Q: What does r2SCAN+rVV10 give for tetragonal (P42/nmc) HfO2 with Li on 6.25% of the cation sites and compensating vacancies on 4.69% of the O sites (stress-free, one quasi-random Hf30Li2O61 cell) (remark: the tetragonal cell is distorted, and is tetragonal only on average)?
A: The average Z*_Born(Li) is 1.14 e, the average Z*_Born(Hf) is 5.16 e and the average Z*_Born(O) is -2.58 e.